Computed values

Crystal	Symmetry	Case	Method	Result
TlAsF4	C2	-	SevenNet-l3i5 (machine-learned potential)	min. optical phonon freq. at Γ (imag. as negative) 36.47 cm⁻¹
Cd5S3Se2	I-4m2	+2% uniaxial strain along [001]	DD-RSH-CAM	calculated minimum direct band gap 2.112 eV
Co4 Fe1 Mn3	Im-3m	-	SCAN+rVV10	formation energy -0.18 eV/atom
Mg1 Se1 Te1 Zn1	R3m	-	SevenNet-l3i5 (machine-learned potential)	Hill shear modulus 17.73 GPa; Hill Young's modulus E_H 46.92 GPa; C11 77.10 GPa; C12 35.10 GPa; C13 26.38 GPa; C33 69.77 GPa